Computed values

Task: estimate the HSE result for a neutral fluorine vacancy in sodium strontium vanadium fluoride (NaSrVF6) (space group P312) (27-atom host supercell, chemical potentials taken from the elemental phases) (remark: doubtful: it includes the strain energy of another functional's geometry).
Answer: formation energy 5.94 eV

Task: estimate the r²SCAN+rVV10 result for neutral antisite antimony on the indium sublattice (site 6 of 8) in ordered InP0.625Sb0.375 (space group Pm) (32-atom host supercell, chemical potentials taken from the elemental phases).
Answer: formation energy 1.85 eV

Q: What does r²SCAN give for the neutral phosphorus self-interstitial in In5AlP3As3 (space group P1) (24-atom host supercell, chemical potentials taken from the elemental phases)?
A: The formation energy is 2.46 eV.

Q: What does HSE give for a neutral Hf vacancy (7-fold site) in Hf5Sn4 (space group P63/mcm) (36-atom cell, Hf-rich) (remark: doubtful: it includes the strain energy of another functional's geometry)?
A: The formation energy is 2.01 eV.